[r2SCAN] V_O–NH complex near the a-SiO2/a-InGaZnO4 interface (model 2), 1.7 angstroms inside the SiO2 (amorphous) from interface 1 (remark: one site in one model; includes a wider rearrangement of the stack; not checked against measurements): binding energy (positive if bound) relative to a free NH radical, charge +2 before and after = 3.87 eV, E_b vs. free NH radical (E_F = E_VBM of a-InGaZnO4, positive if bound) = 4.23 eV, binding energy relative to an isolated NH radical (positive if bound) with the Fermi level at midgap of amorphous InGaZnO4 = 5.74 eV